Computed values

| compound | space group | system | method | result | experiment |
|---|---|---|---|---|---|
| cobalt manganese sulfide CoMnS₂ | No. 122 | - | r2SCAN+rVV10 | V/N 19.1 Å³/atom | - |
| strontium palladium hydride Sr₂PdH₄ | No. 160 | - | r2SCAN+rVV10 | enthalpy of formation -0.54 eV per atom | - |
| lithium chromium sulfide LiCrS | No. 216 | - | r²SCAN | V/N 16.0 Å³/atom | - |
| tantalum palladium sulfide Ta₄PdS₂ | No. 139 | - | r2SCAN+rVV10 | calculated VBM–CBM gap 0.00 eV | - |
| HfOsGe | Pnma | - | r²SCAN | calculated VBM–CBM gap 0.14 eV | - |
| HP-Bi₂O₃ | - | compare: structure | RPBE | RPBE band gap 2.02 eV | Bi2O3 (α): band gap 2.85 eV (indirect) |
| lead cobalt tantalum oxide Pb₂CoTaO₆ | No. 44 | - | r2SCAN+U | net magnetization 0.00 μ_B/atom | - |
| hafnium gallium phosphide Hf₄GaP | No. 124 | - | r²SCAN | V/N 18.5 Å³/atom | - |
| mercury platinum fluoride HgPtF₆ | No. 148 | - | PBE | V/N 15.4 Å³/atom | - |
| silver magnesium oxide Ag₂MgO₂ | No. 92 | - | HSE06 | calculated VBM–CBM gap 1.79 eV | - |
| lithium manganese niobium oxide Li₃Mn₂NbO₆ | No. 12 | - | r2SCAN+U | crystal density 4.38 g/cm³; decomposition energy (negative if stable) 52 meV per atom | - |
| lanthanum cobalt oxide La₂CoO₄ | No. 139 | - | PBE+U | crystal density 6.41 g/cm³ | - |